DFT results

* trigonal ZrWSe3Te (#164): LDA DOS near EF (about ±0.4 eV) 0.266 states/eV per atom
* tetragonal Fe3MnN4 (#121), neutral interstitial B (B_i), 32 atoms/cell: TASK DOS near EF (about ±0.4 eV) 0.561 states/eV per atom
* orthorhombic PbAgBa (#63): GGA-PBEsol DOS near EF (about ±0.4 eV) 0.886 states/eV per atom
* UCoAs2 (P4/nmm), neutral Co-on-U antisite, 32-atom cell: GGA-PBEsol (remark: doubtful) DOS near EF (about ±0.4 eV) 1.423 states/eV per atom, spin polarization ratio near the Fermi energy 13.50 %, net spin magnetisation per cell 8.596 Bohr magnetons, max. atomic spin moment ms 1.304 Bohr magnetons
* monoclinic TiHfTe4 (#10), Ta dopant on a Hf site (Ta_Hf), 1-in-4 replacement: SG4 DOS near EF (about ±0.4 eV) 0.515 states/eV per atom
* cubic Zn4MoZr (#216): GGA-PBEsol DOS near EF (about ±0.4 eV) 0.636 states/eV per atom
* tetragonal Ni9Mn2Sb (#123), Pb dopant on a Sb site (Pb_Sb), 1-in-4 replacement: BEEF-vdW DOS near EF (about ±0.4 eV) 0.918 states/eV per atom, spin polarization ratio near the Fermi energy -0.39 %, net spin magnetisation per cell 40.03 Bohr magnetons, max. atomic spin moment ms 3.282 Bohr magnetons
* rhombohedral SnAg5 (#155), Mg dopant on an Ag site (Mg_Ag) (next to 10 Ag and 2 Sn), 1-in-20 replacement: GGA-PBEsol DOS near EF (about ±0.4 eV) 0.254 states/eV per atom
* TaMo3Se8 (Pm): vdW-DF3-opt1 (remark: doubtful: the average over energy may be far from the value at the Fermi level itself, and can even change the other way) DOS near EF (about ±0.4 eV) 0.343 states/eV per atom
* monoclinic Cu2GeTe3 (copper germanium telluride) (#8), B dopant on a Ge site (B_Ge), 1-in-5 replacement: HSE DOS near EF (about ±0.4 eV) 0.167 states/eV per atom
* monoclinic PtSTe (#12), neutral Pt on the Te site (Pt_Te), 36 atoms/cell: r2SCAN+rVV10 DOS near EF (about ±0.4 eV) 0.238 states/eV per atom
* Hf2MnIr (P4/mmm), Co substituting for Ir, 1 in 8: r2SCAN+rVV10 DOS near EF (about ±0.4 eV) 0.380 states/eV per atom, spin polarization ratio near the Fermi energy 11.59 %, net spin magnetisation per cell 1.009 Bohr magnetons, max. atomic spin moment ms 1.497 Bohr magnetons